Simulation summary

AlN in #136 by PBEsol -> elastic stiffness constant C33 401.9 GPa, elastic stiffness constant C44 100.4 GPa, Poisson's ratio (Hill) 0.282, Vickers hardness (empirical model) 14.63 GPa, polycrystalline P-wave velocity 10.11 km s⁻¹, transverse sound velocity v_t of the polycrystalline aggregate 5.568 km s⁻¹ [observed: AlN (P63mc): longitudinal speed of sound = 10.4 km/s; AlN (hexagonal, P63mc): Poisson's ratio = 0.25 (ceramic), Vickers hardness = 1225 kgf/mm²; AlN (wurtzite, P63mc): transverse speed of sound = 6333 m/s]
ordered Cd0.5Hg0.5S in #122 by r²SCAN -> elastic stiffness constant C33 71.46 GPa, elastic stiffness constant C44 24.22 GPa, Poisson's ratio (Hill) 0.378, polycrystalline P-wave velocity 3.648 km s⁻¹, transverse sound velocity v_t of the polycrystalline aggregate 1.616 km s⁻¹, elastic Debye temperature θ_D 183.7 K
Cs6OTe2 in #164 by PBEsol -> elastic stiffness constant C33 22.42 GPa, elastic stiffness constant C44 5.46 GPa, Poisson's ratio (Hill) 0.277, polycrystalline P-wave velocity 2.237 km s⁻¹, transverse sound velocity v_t of the polycrystalline aggregate 1.242 km s⁻¹, elastic Debye temperature θ_D 119.7 K
TiV2CN2 in I4mm by PBEsol -> elastic stiffness constant C33 574.1 GPa, elastic stiffness constant C44 164.0 GPa, free-carrier plasma energy averaged over all directions 5.808 eV, basal-plane Drude plasma energy ħω_p 6.911 eV, unscreened plasma frequency along c 2.378 eV, orientationally averaged ρλ figure of merit 7.000 10⁻¹⁶ Ω m²
YNiSi in #194 by r²SCAN -> elastic stiffness constant C33 125.5 GPa, elastic stiffness constant C44 54.44 GPa, Poisson's ratio (Hill) 0.325, polycrystalline P-wave velocity 5.681 km s⁻¹, transverse sound velocity v_t of the polycrystalline aggregate 2.892 km s⁻¹, elastic Debye temperature θ_D 367.1 K
NbMoCuAl3 in R3m by PBEsol -> elastic stiffness constant C33 375.0 GPa, elastic stiffness constant C44 117.3 GPa, Poisson's ratio (Hill) 0.215, polycrystalline P-wave velocity 7.174 km s⁻¹, transverse sound velocity v_t of the polycrystalline aggregate 4.320 km s⁻¹, elastic Debye temperature θ_D 585.5 K
Ti4C2AsSe in #187 by PBEsol -> elastic stiffness constant C33 321.1 GPa, elastic stiffness constant C44 162.6 GPa, Poisson's ratio (Hill) 0.245, polycrystalline P-wave velocity 7.464 km s⁻¹, transverse sound velocity v_t of the polycrystalline aggregate 4.337 km s⁻¹, elastic Debye temperature θ_D 609.7 K
CsLi2ScBr6 in #148 by optB88-vdW -> elastic stiffness constant C33 28.29 GPa, elastic stiffness constant C44 6.11 GPa, Poisson's ratio (Hill) 0.296, polycrystalline P-wave velocity 2.929 km s⁻¹, transverse sound velocity v_t of the polycrystalline aggregate 1.577 km s⁻¹, elastic Debye temperature θ_D 164.5 K
VSn2Se6 in #148 by rVV10 (remark: not the ground state; doubtful) -> elastic stiffness constant C33 40.14 GPa, elastic stiffness constant C44 7.12 GPa, Poisson's ratio (Hill) 0.343
LaMo2Ge2C in #123 by PBEsol -> elastic stiffness constant C33 271.2 GPa, elastic stiffness constant C44 87.33 GPa, Poisson's ratio (Hill) 0.254, polycrystalline P-wave velocity 6.099 km s⁻¹, transverse sound velocity v_t of the polycrystalline aggregate 3.503 km s⁻¹, elastic Debye temperature θ_D 454.3 K
CdGaBiSe in #160 by LDA -> elastic stiffness constant C33 94.83 GPa, elastic stiffness constant C44 17.97 GPa, Poisson's ratio (Hill) 0.312, polycrystalline P-wave velocity 3.431 km s⁻¹, transverse sound velocity v_t of the polycrystalline aggregate 1.793 km s⁻¹, elastic Debye temperature θ_D 194.4 K
V2Zn2C in #166 by HSE06 -> elastic stiffness constant C33 209.0 GPa, elastic stiffness constant C44 19.16 GPa, Poisson's ratio (Hill) 0.369, polycrystalline P-wave velocity 5.171 km s⁻¹, transverse sound velocity v_t of the polycrystalline aggregate 2.354 km s⁻¹, elastic Debye temperature θ_D 340.7 K
SrZrN2 in R-3m by r²SCAN -> elastic stiffness constant C33 348.6 GPa, elastic stiffness constant C44 106.0 GPa, Poisson's ratio (Hill) 0.209, polycrystalline P-wave velocity 7.359 km s⁻¹, transverse sound velocity v_t of the polycrystalline aggregate 4.463 km s⁻¹, elastic Debye temperature θ_D 600.5 K
LiScAlBiO6 in #146 by BEEF-vdW -> elastic stiffness constant C33 231.6 GPa, elastic stiffness constant C44 65.19 GPa, highest Γ-point phonon frequency of the simulation cell 652.2 cm^-1, Poisson's ratio (Hill) 0.273, polycrystalline P-wave velocity 6.205 km s⁻¹, transverse sound velocity v_t of the polycrystalline aggregate 3.468 km s⁻¹
TaZr3C2N2 in #187 by PBEsol -> elastic stiffness constant C33 554.8 GPa, elastic stiffness constant C44 137.0 GPa, Poisson's ratio (Hill) 0.248, polycrystalline P-wave velocity 7.400 km s⁻¹, transverse sound velocity v_t of the polycrystalline aggregate 4.284 km s⁻¹, elastic Debye temperature θ_D 622.5 K
HfTiZn4Al2 in P-6m2 by PBEsol -> elastic stiffness constant C33 160.1 GPa, elastic stiffness constant C44 47.74 GPa, Poisson's ratio (Hill) 0.332, polycrystalline P-wave velocity 4.789 km s⁻¹, transverse sound velocity v_t of the polycrystalline aggregate 2.401 km s⁻¹, elastic Debye temperature θ_D 319.7 K